{"formula": "TiZrS2Se2", "sg": "P3m1", "xc": "DFT (LDA)", "remark": "without LO-TO splitting", "maximum zone-center phonon frequency (no LO-TO splitting) [1/cm]": 344}
{"formula": "GaBP2", "sg": "R3m", "xc": "DFT (PBE)", "electron effective mass m* [m₀]": 0.33}